Simulation summary

PBE predicts that Cd4SbB3O10 (Cm) (-3% biaxial strain in the (010) plane, other dimensions held) has a computed direct band gap of 2.809 eV. PBEsol predicts that Pb2SnTiO6 (P4/mmm) has a volume of 12.8 Å³/atom.